formula	symmetry	theory	density of states at the Fermi energy [per eV per atom]
Ga2RhSr	Pnma	r²SCAN	0.26
SnZrNiS3	Cmcm	r2SCAN+rVV10	0.064
V5MoRu4	P4/mmm	r²SCAN	0.89
Zn4CuBa	C2/m	r²SCAN	0.44
Y16Ru5In14	P2/m	r²SCAN	0.58
Sc3SiN	P4/mbm	r²SCAN	0.60
Cs3Eu4Cl12	Im-3	r2SCAN+rVV10	0.89
Al2Mg3	P4132	r²SCAN	0.33
GaSr2Ba	Cmcm	r²SCAN	0.27
La3Ni4Al4	I-43m	r²SCAN	0.53
Y4Au3Al	Pmm2	r²SCAN	0.73
Sn3Au6Sr2	P-62m	r²SCAN	0.41
ZnYF6	Fm-3m	r²SCAN	0.32
HfRh6Ga5	Cmmm	r²SCAN	0.27
ordered ZrPdAgIn0.5Al0.5	P-4m2	r²SCAN	0.37
AlTi10Sb5	I422	r²SCAN	0.90
ZnPt3Sr2As4	P-4m2	r²SCAN	0.24
FeErC2	Amm2	r²SCAN	0.40
Ba5P5Br3	C2/m	r2SCAN+rVV10	0.13
CuPt4La2Ge3	P-4m2	r²SCAN	0.41
Ca2Co12P7	P-6	r²SCAN	0.23
Ga2Hf	Cmmm	r²SCAN	0.28
AgPtYLa	F-43m	r²SCAN	0.67
RaEuAgS3	C2/m	r2SCAN+rVV10	0.69